| crystal | space group | method | result |
|---|---|---|---|
| Ba2 Na1 O1 | Cmme, No. 67 | r²SCAN+rVV10 | nearest-neighbour bond length d(Ba–O) 2.49 Å; nearest-neighbour spacing d(Na–Na) 4.13 Å |
| CrFeCo14 | P4/mmm | DFT (r2SCAN) | μ_Cr -2.74 μ_B; μ_Fe 3.04 μ_B |